zirconium manganese phosphide ZrMn3P2 (space group C2/m, monoclinic) by r²SCAN → avg. Bader vol. (Zr) 13.9 Å3, avg. Bader vol. (Mn) 11.0 Å3, avg. Bader vol. (P) 17.2 Å3
La6ScZn5 (space group Cmmm) by r²SCAN → real relative permittivity (n² − k²) at 633 nm -7.4, imaginary dielectric function ε2(633 nm) 20
Zr2ON2 (space group P1, triclinic) by r²SCAN → elastic constant C45 6.2 GPa, elastic constant C46 -0.4 GPa, elastic constant C56 -0.5 GPa
SrInBi (space group P3m1) by r2SCAN+rVV10 → average Sr Bader charge 1.38 e, average In Bader charge -0.28 e, average Bi Bader charge -1.09 e
intermetallic MnCo2Ni5 (space group Fmm2, orthorhombic) by r²SCAN → average Mn Bader charge 0.66 e, average Co Bader charge 0.13 e, average Ni Bader charge -0.19 e
lithium dysprosium zirconium sulfide LiDyZrS4 (space group Imma, orthorhombic) by r²SCAN → electron effective mass mn* (density of states) 0.59 m_0, 300 K effective density of conduction-band states NC 1.1e+19 per cm³, energy separation to the next conduction band 0.20 eV, hole effective mass 0.81 m_0, hole DOS mass mdh 0.93 m_0, VB effective density of states at room temperature 2.3e+19 per cm³
strontium rhodium tin oxide Sr2RhSnO6 (space group P21/c, monoclinic) by r²SCAN → mean atomic volume 12.7 A^3/atom
CaAs2O6 (space group C2/c) by HSE06 → computed smallest direct gap 4.89 eV, computed band gap with SOC 4.89 eV
intermetallic La2CoAu (space group Amm2, orthorhombic) by r²SCAN → mean atomic volume 24.9 A^3/atom
Hf5Fe3 (space group P4/mmm) by r²SCAN → formation energy per atom -0.05 eV per atom
potassium ruthenium chloride KRuCl6 (space group R-3, rhombohedral) by r2SCAN+rVV10 → energy separation to the next valence band of the same spin 0.00 eV
Sc3Ag3Ge2Si (space group P-62m) by r²SCAN → Vzz at the Ge nucleus -6.09 ×10²¹ V/m², EFG asymmetry (Ge) 0.00, abs(CQ) for Ge 28.9 MHz, highest Ge NQR frequency 4.81 MHz, Vzz at the Si nucleus 1.27 ×10²¹ V/m², EFG asymmetry (Si) 0.00
Y4InCBi (space group Cmcm) by r²SCAN → Im ε_inter at ħω = 3 eV 12, Im ε_inter at ħω = 5 eV 8.2
intermetallic TiNiRuRh (space group Pmmm, orthorhombic) by r²SCAN → volume-normalised absorption cross-section of a small spherical particle in water over 400–700 nm 7.4 μm²/μm³, volume-normalised absorption cross-section of a small spherical particle in water over 700–1350 nm 3.2 μm²/μm³
γ-MnO2 (space group C2/m, monoclinic) by HSE06 → computed smallest direct gap 2.58 eV [observed: MnO2 (β, P42/mnm): band gap 0.26 eV]
lithium barium chromium fluoride LiBaCrF6 (space group P21/c, monoclinic) by r2SCAN+U → mean atomic volume 13.4 A^3/atom
SnGeO3 (space group R-3, rhombohedral) by HSE06 → computed smallest direct gap 3.26 eV, computed band gap with SOC 2.79 eV, computed smallest same-k valence-to-conduction gap with SOC 3.24 eV
intermetallic Ti2RhPt9 (space group P4/mmm, tetragonal) by r²SCAN → avg. Bader vol. (Ti) 8.7 Å3, avg. Bader vol. (Rh) 13.9 Å3, avg. Bader vol. (Pt) 16.6 Å3
lead gallium neptunium chloride PbGaNpCl6 (space group P-31c, trigonal) by r2SCAN+U → Pb 6s PDOS per atom integrated over occupied states 2.0, occupied Pb 6s band center relative to the valence band maximum -7.26 eV, Pb 6p PDOS per atom integrated over occupied states 1.2, Ga 4s PDOS per atom integrated over occupied states 2.0, occupied Ga 4s band center relative to the valence band maximum -3.49 eV, Ga 4p PDOS per atom integrated over occupied states 0.7
Am2O2S (space group P-3m1, trigonal) by r²SCAN → μ_0M_s 1.57 T, spin polarization ratio at the Fermi level 100 %
AcRuAsH (space group P4/nmm, tetragonal) by r²SCAN → density of states at the Fermi level 0.44 per eV per atom
Sc7Ru3 (space group C2/m) by r²SCAN → Im ε_inter at ħω = 0.5 eV 54, Im ε_inter at ħω = 0.75 eV 34, Im ε_inter at ħω = 1 eV 26, Im ε_inter at ħω = 1.25 eV 27, Im ε_inter at ħω = 1.5 eV 29, Im ε_inter at ħω = 2 eV 28
intermetallic Hf2ZrCo9 (space group R-3m, rhombohedral) by r²SCAN → mean atomic volume 13.2 A^3/atom
silver palladium fluoride AgPdF5 (space group Immm, orthorhombic) by r²SCAN → real relative permittivity (n² − k²) at 633 nm 2.7, imaginary dielectric function ε2(633 nm) 5.9